Simulation summary

Q: What does MACE-MPA-0 (machine-learned potential) give for neutral interstitial Pb (Pbᵢ) in Mg₄PbP₂As₂ (P4/mmm) (relative to the pure elements, supercell of 36 atoms)?
A: The formation enthalpy is 2.12 eV.

Task: estimate the PBEsol result for the (110) surface of ScHfP2 (I41/amd) (3.7 Å film).
Answer: vacuum work function 3.76 eV